DFT results

Ta2SnS6 (P1), P1 order by SG4 (remark: doubtful: it includes the strain energy of another functional's geometry) -> formation energy -0.72 eV/atom
corundum-type V2O3 (R-3c), at 6 GPa by hybrid DFT (HSE06) -> maximum site-projected spin moment 1.894 μ_B; vs measured: V2O3 (R-3c) at ambient pressure: ordered moment = 1.2 μB (for V)
rhombohedral Cu6Si (R-3m) by hybrid DFT (HSE06) -> theoretical band gap 0.00 eV
orthorhombic Nb4ZrB6 (Cmmm) by DFT-PBEsol -> formation energy -0.91 eV/atom